DFT results

rutile germanium(IV) oxide, K substitutional on Ge | DD-RSH-CAM | distance from the K atom to its nearest neighbour, O (charge +3) 2.25 Å | displacement of the K atom from the lattice site (charge +3) 0.94 Å | distance from the K atom to its nearest neighbour, O (charge +2) 2.25 Å | displacement of the K atom from the lattice site (charge +2) 0.88 Å | distance from the K atom to its nearest neighbour, O (charge -1) 2.15 Å | displacement of the K atom from the lattice site (charge -1) 0.42 Å